Compound; Symmetry; Method; Result
Bi2 S3 Sb6 Te9; Pm; PBEsol; "avg. NN distance (S) 2.588 Å; avg. NN distance (Te) 2.940 Å"
Be1 Hg3 S2 Te2; Cmm2; PBEsol; avg. NN distance (S) 2.096 Å